According to r2SCAN, rhombohedral Ni2CuAl4 (R3m) has a density of states within about 0.2 eV of the Fermi level of 0.422 states/eV per atom.
According to PET-OMAD-S (machine-learned potential), Na3AsS4 (Pmn21) has a volume of 27 Å³ per atom.
At the HSE06 level, the (010) surface of Tl4InI5 (Immm) (3.4 Å film) shows a calculated band gap of 3.2 eV.
According to r2SCAN, a substitutional O impurity at the C site in hexagonal Si3C (P-6m2) (substituted fraction x = 1/8) has a density of states within about 0.4 eV of the Fermi level of 0.090 states/eV per atom.
According to MACE-MPA-0 (machine-learned potential), rhombohedral BaThSb2 (R-3m) has a lowest optical phonon at the zone centre (negative if imaginary) of 69.14 cm⁻¹.
According to PBEsol, a neutral Se vacancy defect in rhombohedral MgPb3S3Se (R3m) (calculated in a cell of 32 atoms) has a calculated widest gap near the Fermi level of 0.321 eV and a calculated gap between filled and empty levels of 0.321 eV.
At the LDA level, HfZrSe6 (P-1) (remark: doubtful: it includes the strain energy of another functional's geometry) shows an energy of formation of -1.1 eV per atom.
At the MACE-MPA-0 (machine-learned potential) level, the (0001) surface of Ti2W3 (R-3m) (13.7 Å film) shows a surface energy of 2.7 J/m².
According to r2SCAN, neutral In on the Cu site (site 4 of 4) in triclinic AgCu3In (P-1) (calculated in a cell of 30 atoms) has a density of states within about 0.4 eV of the Fermi level of 0.288 states/eV per atom.
According to PBEsol, a substitutional Cr impurity at the vanadium site (site 1 of 3) in monoclinic V5Ni (C2/m) (substituted fraction x = 1/20) has a density of states within about 0.4 eV of the Fermi level of 1.190 states/eV per atom.
According to HSE06, a substitutional Sb impurity at the Si site in CaZnSi2O6 clinopyroxene (substituted fraction x = 1/8) has a lattice constant a of 10.33 Å, a lattice constant b of 9.047 Å, a lattice constant c of 5.412 Å, a mean distance from the doped site to its 4 nearest neighbours of 2.017 Å and a change in volume per atom of 6.016 %.
At the r2SCAN level, a substitutional Rb impurity at the Ba site in hexagonal KBaSb (P63/mmc) (substituted fraction x = 1/12) shows a lattice constant a of 6.048 Å, a lattice constant c of 7.446 Å, a mean distance from the doped site to its 11 nearest neighbours of 3.770 Å and a change in volume per atom of 0.519 %.